DFT results

Q: What does r²SCAN give for a (001)-oriented surface of tetragonal Cu2BeSiS4 in I-42m?
A: The surface energy σ is 0.69 J/m².

Q: What does r²SCAN+rVV10 give for the (11-20) surface of wurtzite ZnTe in P63mc?
A: The surface energy σ is 0.40 J/m².
Experimentally, ZnTe (F-43m) has a surface energy of 0.56 J/m² ((110) face, fracture energy, fracture experiments).

Task: estimate the r²SCAN result for a (111)-oriented surface of pyrochlore Dy2Mn2O7 (remark: may be polar).
Answer: surface energy σ 1.46 J/m²

Q: What does r²SCAN+rVV10 give for a (310)-oriented surface of tetragonal KLi2SbTe4 in I-42m?
A: The surface energy σ is 0.35 J/m².

Task: estimate the r²SCAN+rVV10 result for a (001)-oriented surface of tetragonal Ba5Sn3O in I4/mcm.
Answer: surface energy σ 0.64 J/m²

Q: What does r²SCAN+rVV10 give for the (0001) surface of Cs5Pd7Sc5Te19 in P3m1?
A: The surface energy σ is 0.21 J/m².

Q: What does PBEsol give for a (10-11)-oriented surface of rhombohedral CoSe in R3m (NSP calculation)?
A: The surface energy σ is 0.75 J/m².

Task: estimate the r²SCAN result for the (20-21) surface of Fe3GaGe2 in P6/mmm.
Answer: surface energy σ 1.58 J/m²

Task: estimate the r²SCAN+rVV10 result for a (211)-oriented surface of cubic Mg30SnTe32 in P-43m.
Answer: surface energy σ 0.61 J/m²

Q: What does r²SCAN give for a (110)-oriented surface of tetragonal OsBeSi in I4mm?
A: The surface energy σ is 2.33 J/m².

Task: estimate the r²SCAN+U+rVV10 result for a (211)-oriented surface of cubic CuTcO4 in Fd-3m.
Answer: surface energy σ 0.42 J/m²

Q: What does r²SCAN give for the (100) surface of Si15BC16 in Cm (remark: may be polar)?
A: The surface energy σ is 2.42 J/m².

Q: What does r²SCAN give for a (130)-oriented surface of monoclinic NaBa2Ca2B3N6 in C2/m?
A: The surface energy σ is 0.87 J/m².

Q: What does PBEsol give for a (21-30)-oriented surface of hexagonal PtReN2 in P63/mmc?
A: The surface energy σ is 2.79 J/m².

Q: What does r²SCAN give for the (01-12) surface of Ag16AuTa15O48 in R-3?
A: The surface energy σ is 0.99 J/m².

Q: What does r²SCAN+U give for a (012)-oriented surface of alpha-Cu3V2O8 in P-1?
A: The surface energy σ is 0.82 J/m².

Task: estimate the r²SCAN+rVV10 result for a (001)-oriented surface of monoclinic K2B3C2N in C2.
Answer: surface energy σ 0.16 J/m²

Task: estimate the r²SCAN+rVV10 result for a (111)-oriented surface of orthorhombic CsRbCd2Cl6 in Pmn21.
Answer: surface energy σ 0.37 J/m²

Task: estimate the r²SCAN+rVV10 result for the (101) surface of Li4Sr4Sb3As in Pm.
Answer: surface energy σ 0.78 J/m²

Task: estimate the r²SCAN+rVV10 result for a (301)-oriented surface of orthorhombic HgZn4BeTe6 in C222.
Answer: surface energy σ 0.42 J/m²

Task: estimate the r²SCAN result for a (001)-oriented surface of monoclinic PbCu2O2 in C2/c.
Answer: surface energy σ 0.68 J/m²

Q: What does r²SCAN+rVV10 give for a (110)-oriented surface of orthorhombic IrAsSe in Pmn21?
A: The surface energy σ is 1.39 J/m².

Task: estimate the r²SCAN result for a (211)-oriented surface of monoclinic BiMn7O12 in C2/m.
Answer: surface energy σ 1.09 J/m²

Q: What does r²SCAN+rVV10 give for the (10-2) surface of As15Te2S16Br15 in P1?
A: The surface energy σ is 0.28 J/m².

Q: What does r²SCAN+rVV10 give for a (120)-oriented surface of orthorhombic AgCd2AlS4 in Pmn21?
A: The surface energy σ is 0.53 J/m².

Q: What does r²SCAN+rVV10 give for a (11-20)-oriented surface of hexagonal LaBr3?
A: The surface energy σ is 0.26 J/m².

Q: What does r²SCAN give for a (111)-oriented surface of cubic Ge5Si3 in P-43m (remark: may be polar)?
A: The surface energy σ is 1.41 J/m².

Task: estimate the r²SCAN result for a (11-20)-oriented surface of rhombohedral TiFeCoSi in R-3m.
Answer: surface energy σ 2.35 J/m²

Q: What does r²SCAN+rVV10 give for a (10-10)-oriented surface of hexagonal LuCdAsSe in P63mc?
A: The surface energy σ is 0.66 J/m².

Q: What does r²SCAN give for a (111)-oriented surface of tetragonal MnGa3 in P42/mnm?
A: The surface energy σ is 1.06 J/m².

Q: What does r²SCAN give for the (301) surface of ZrFeCo in Imma?
A: The surface energy σ is 2.41 J/m².

Q: What does r²SCAN give for a (001)-oriented surface of triclinic SrLa8Zr7N16 in P1?
A: The surface energy σ is 1.16 J/m².